Simulation summary

Task: estimate the rev-vdW-DF2 result for CHCC(a) → CH(a) + C2(a) on the ruthenium (10-15) surface (remark: not checked against measurements).
Answer: reaction energy (each species adsorbed separately) -0.59 eV

Q: What does rev-vdW-DF2 give for the reaction MoH2(EtCp)2* + H* → MoH2(EtCp)* + EtCpH* on Mo(110) (EtCpH: 1-ethylcyclopentadiene) (remark: this method puts whole depositions too far uphill)?
A: The reaction energy (each species adsorbed separately) is 0.32 eV.